We ran ωB97X-D3(BJ) on gaseous Zr(NCO)(OMe)3⁺ (doublet, cation of: (isocyanato)trimethoxozirconium) and found that its θ_max(O–Zr–O) is 115 deg. When gaseous AlH(SiH3) (name: hydrido(silyl)aluminium) is calculated with CCSD(T)//ωB97X-D3(BJ) (remark: not checked against measurements), the IE_v is 7.41 eV, the ionization energy (adiabatic) is 6.61 eV, the EA_vert is 1.06 eV, the electron affinity E(optimized neutral) − E(optimized anion) is 1.54 eV and the VDE of the anion is 1.93 eV.